{"formula": "Si₂Ge₃C", "sg": "Imm2", "case": "-0.5% biaxial strain in the (001) plane", "xc": "PBEsol", "density of states within about 0.2 eV of the Fermi level [states/eV per atom]": 0.051, "energy relative to the unstrained cell [meV/atom]": 0.509, "mean in-plane stress, positive in tension [GPa]": -0.907}
{"formula": "VNb", "sg": "Fd3̄m", "case": "on the lattice of TaNb", "xc": "r2SCAN", "density of states within about 0.2 eV of the Fermi level [states/eV per atom]": 0.908, "mean Fermi velocity [10⁵ m/s]": 3.522, "spin polarisation near the Fermi level [%]": -5.41}
{"formula": "IrPt", "sg": "R-3m", "xc": "HSE06", "density of states within about 0.2 eV of the Fermi level [states/eV per atom]": 0.956, "mean Fermi velocity [10⁵ m/s]": 6.336}
{"formula": "RuRh₂Pt", "sg": "I4̄m2", "xc": "PBEsol+SOC", "density of states within about 0.2 eV of the Fermi level [states/eV per atom]": 1.212}
{"formula": "BaPtInSn₂", "sg": "Imm2", "case": "+1.6% biaxial strain in the (001) plane, other dimensions held", "xc": "SG4", "density of states within about 0.2 eV of the Fermi level [states/eV per atom]": 0.414, "energy relative to the unstrained cell [meV/atom]": 5.569, "mean in-plane stress, positive in tension [GPa]": 2.156}
{"formula": "Pt2Te2SeS", "sg": "Pm", "xc": "r2SCAN", "density of states within about 0.2 eV of the Fermi level [states/eV per atom]": 0.238, "Drude plasma energy (mean over directions) [eV]": 2.123, "resistivity times mean free path, ρλ (mean over directions) [10⁻¹⁶ Ω m²]": 48.30}
{"formula": "VZrCN", "sg": "R-3m", "xc": "r2SCAN", "density of states within about 0.2 eV of the Fermi level [states/eV per atom]": 0.480}
{"formula": "V₆CoPd", "sg": "Pm3̄", "xc": "LDA", "density of states within about 0.2 eV of the Fermi level [states/eV per atom]": 1.214}
{"formula": "Ti₄RuPd", "sg": "P4/mmm", "xc": "PBEsol", "remark": "doubtful: the average over energy may be far from the value at the Fermi level itself, and can even change the other way", "density of states within about 0.2 eV of the Fermi level [states/eV per atom]": 0.674}
{"formula": "Y2ZrAl6", "sg": "P6/mmm", "xc": "HISS", "density of states within about 0.2 eV of the Fermi level [states/eV per atom]": 0.256}
{"formula": "TaGeSi", "sg": "P4/mmm", "xc": "r2SCAN", "density of states within about 0.2 eV of the Fermi level [states/eV per atom]": 0.253, "Drude plasma energy (mean over directions) [eV]": 5.605, "Drude plasma energy (in the basal plane) [eV]": 6.015, "Drude plasma energy (along c) [eV]": 4.678, "resistivity times mean free path, ρλ (mean over directions) [10⁻¹⁶ Ω m²]": 13.70, "resistivity times mean free path, ρλ (in the basal plane) [10⁻¹⁶ Ω m²]": 12.17}
{"formula": "BaPt₄Ga", "sg": "F4̄3m", "xc": "LDA", "density of states within about 0.2 eV of the Fermi level [states/eV per atom]": 0.282}
{"formula": "Ba2MgCd3Ge4", "sg": "C222", "xc": "r2SCAN+SOC", "remark": "doubtful", "density of states within about 0.2 eV of the Fermi level [states/eV per atom]": 0.292}
{"formula": "HfAuAgZn", "sg": "F4̄3m", "xc": "PBEsol", "density of states within about 0.2 eV of the Fermi level [states/eV per atom]": 0.359, "mean Fermi velocity [10⁵ m/s]": 6.347, "shear modulus (Hill average) [GPa]": 23.71, "Young's modulus (Hill average) [GPa]": 67.46, "elastic constant C11 [GPa]": 151.6, "elastic constant C12 [GPa]": 142.1}
{"formula": "NbPt₂", "sg": "P6/mmm", "case": "at 12 GPa", "xc": "rSCAN", "density of states within about 0.2 eV of the Fermi level [states/eV per atom]": 1.080, "mean Fermi velocity [10⁵ m/s]": 4.634}
{"formula": "RuB", "sg": "P6₃/mmc", "xc": "HSE06", "density of states within about 0.2 eV of the Fermi level [states/eV per atom]": 0.189, "mean Fermi velocity [10⁵ m/s]": 8.967}
{"formula": "Sc₂SnC", "sg": "R3̄m", "xc": "r2SCAN+D3(BJ)-ATM", "density of states within about 0.2 eV of the Fermi level [states/eV per atom]": 0.339, "mean Fermi velocity [10⁵ m/s]": 5.562}
{"formula": "HfCuSn", "sg": "P4/nmm", "xc": "r2SCAN", "density of states within about 0.2 eV of the Fermi level [states/eV per atom]": 0.366, "Drude plasma energy (mean over directions) [eV]": 4.613, "Drude plasma energy (in the basal plane) [eV]": 4.692, "Drude plasma energy (along c) [eV]": 4.450, "resistivity times mean free path, ρλ (mean over directions) [10⁻¹⁶ Ω m²]": 15.38, "resistivity times mean free path, ρλ (in the basal plane) [10⁻¹⁶ Ω m²]": 15.29}
{"formula": "Y₂IrNi₃", "sg": "R3̄m", "case": "on the lattice of Sc2IrNi3", "xc": "AM05", "density of states within about 0.2 eV of the Fermi level [states/eV per atom]": 0.825}
{"formula": "La2AgSi", "sg": "Fm-3m", "xc": "HSE06", "density of states within about 0.2 eV of the Fermi level [states/eV per atom]": 0.637, "mean Fermi velocity [10⁵ m/s]": 3.382}
{"formula": "TaNbAsN", "sg": "Pmm2", "xc": "PBEsol", "density of states within about 0.2 eV of the Fermi level [states/eV per atom]": 0.151, "shear modulus (Hill average) [GPa]": 129.5, "Young's modulus (Hill average) [GPa]": 328.6, "Poisson's ratio (Hill average)": 0.269, "longitudinal speed of sound in a polycrystal [km/s]": 6.141, "transverse speed of sound in a polycrystal [km/s]": 3.453}
{"formula": "SrCa₂Si", "sg": "P4/mmm", "xc": "r2SCAN+rVV10", "remark": "doubtful", "density of states within about 0.2 eV of the Fermi level [states/eV per atom]": 0.764}
{"formula": "VCu₂Zn", "sg": "P4/mmm", "xc": "HSE06", "density of states within about 0.2 eV of the Fermi level [states/eV per atom]": 0.573, "mean Fermi velocity [10⁵ m/s]": 5.162}
{"formula": "Nb₃Mo₃RuIr", "sg": "Pmm2", "xc": "r2SCAN", "density of states within about 0.2 eV of the Fermi level [states/eV per atom]": 0.949}